Formula & Symmetry & Case & Theory & Remark & Density of states within about 0.2 eV of the Fermi level [states/eV per atom] \\
\hline
Sn4C2TeSe & P-6m2 & at 9 GPa & PBEsol+D3(BJ) & doubtful: it relaxed to a cell whose proportions differ from the given one's by over 8% & 0.275 \\
CrMoRu6 & P-6m2 & - & r2SCAN+SOC & - & 1.043 \\